formula, symmetry, case, theory, remark, result
K2ZrTiO6, Cm, +0.8% uniaxial strain along [100], GGA-PBEsol, doubtful, hole eff. mass (directional harmonic avg.) 4.181 m0
ordered AlP0.5Sb0.5, I-42d, uniaxial [100] strain of -1.6%, GGA-PBEsol, -, hole eff. mass (directional harmonic avg.) 0.279 m0; strain-induced change in total energy 1.299 meV atom⁻¹; longitudinal stress in uniaxial tension (+) or compression (−) -1.024 GPa
Y2ScGaO6, R-3, -, r²SCAN, doubtful, hole eff. mass (directional harmonic avg.) 1.564 m0
ordered Cd0.625Hg0.375S, P3m1, ε_biax = -1.6% in the (11-20) plane, GGA-PBEsol, doubtful: the gap is so narrow that the bands may be inverted, hole eff. mass (directional harmonic avg.) 0.155 m0